Compound	Symmetry	System	Theory	Calculated smallest direct gap [eV]
Al₂NP	No. 31	biaxial ε∥ = -2%, (001) plane	HSE06	1.124